Calculated properties

r2SCAN+rVV10 run on ordinary-density a-SiO2 constructed with a bond-switching algorithm, reaction Si-O + H2O → Si-OH + H-O of one molecule with one Si-O bond, at one 1.61 Å bond picked as typical, with the attacked Si bonded to 4 O, and the leaving O to 2 Si at an angle of 166° to the bond (remark: not checked against measurements; the glass is a bond-switching model) finished: relative energy ΔE of the reactant complex (free gas + empty glass = 0) = -0.41 eV
harmonic transition-state theory on RPBE//rev-vdW-DF2 run on elementary step Ru(PF3)* + * → Ru* + PF3* on Ru(0001) (remark: a bond is so stretched that an adsorbate may be little more than its pieces; a ligand is bound by another atom than usual) finished: log10(k_f/s⁻¹) at 200 °C = 7.9, log10(k_f/s⁻¹) at 300 °C = 8.7, log10(k_f/s⁻¹) at 400 °C = 9.3
DFT (r2SCAN) run on substitutional fluorine impurity (F_O) in low-density (4.75 g cm⁻³) amorphous InGaZnO4, at an O site originally bonded to Ga at 1.82 Å, In at 2.06 Å, In at 2.11 Å (remark: a learned potential made the glass; not checked against measurements; one site in one model) finished: reaction energy for filling the oxygen vacancy with ½F2 (charge state 0 → +1, Fermi level at the CBM, negative if favorable) = -4.26 eV, reaction energy for filling the oxygen vacancy with ½F2 (charge state +2 → +1, Fermi level at the CBM, negative if favorable) = -4.46 eV
r2SCAN+rVV10 run on (2×1)-reconstructed Si(100) surface with each dimer atom capped by a single H, etch step (*Si)2(*SiH)SiBr + HBr(g) → (*Si)2SiBr2 + *SiH2 (HBr breaking the Si-Si dimer bond), 1.18 nm² cell finished: vibrational zero-point correction to the product energy with respect to the infinitely separated reactants = 0.08 eV
DD-r2SCAN run on baddeleyite-type hafnia, Zr–vacancy defect pair (ZrHf–VO), on the O site with 4 Hf neighbours at a mean 2.20 Å, net spin 1 μB at charge +1 and 0 μB at charge 0, in a metastable form at charge +1 (remark: the host also self-traps holes; such values missed their lab check) finished: vertical emission energy for radiative hole capture at charge state 0 = 3.16 eV, optical ionization energy (vertical) for hole detrapping from charge +1 = 5.15 eV